1. NaSr14B5N15 (P4/m): r²SCAN volume 17.4 Å³ per atom
2. (CH4)8(CS2) (C2): HSE theoretical least direct gap 4.89 eV
3. Li3Ca2PN4 (P-3m1): r²SCAN volume 10.9 Å³ per atom
4. Ni(HCO3)2 (P21/c), V_{O}^{0} defect, O-rich limit: r2SCAN+U formation energy 2.98 eV
5. HfZr2Ge3Sb2Te (P4/nmm): r2SCAN+rVV10 volume 21.0 Å³ per atom
6. AlRuO3 (R32), (0001) face: r²SCAN (remark: may be polar) surface energy 1.89 J/m²
7. Hf3Zr4TaC4N4 (P63/mmc): r²SCAN volume 12.1 Å³ per atom
8. Sm5ZrN6 (P63/mmc): r²SCAN shear modulus 103 GPa, Young's modulus 258 GPa